{"formula": "monoclinic HfO₂", "case": "Ta_{Hf}–C_{O} center", "xc": "HSE06", "binding energy Eb for C_{O}[3+] + Ta_{Hf}[+] → (C_{O}–Ta_{Hf})[4+] (> 0 is attractive) [eV]": -0.41, "binding energy Eb for C_{O}[2+] + Ta_{Hf}[+] → (C_{O}–Ta_{Hf})[3+] (> 0 is attractive) [eV]": 0.11, "binding energy Eb for C_{O}[+] + Ta_{Hf}[+] → (C_{O}–Ta_{Hf})[2+] (> 0 is attractive) [eV]": 0.38, "binding energy Eb for C_{O}[2−] + Ta_{Hf}[+] → (C_{O}–Ta_{Hf})[−] (> 0 is attractive) [eV]": 1.35, "binding energy Eb for C_{O}[2−] + Ta_{Hf}[0] → (C_{O}–Ta_{Hf})[2−] (> 0 is attractive) [eV]": 0.38}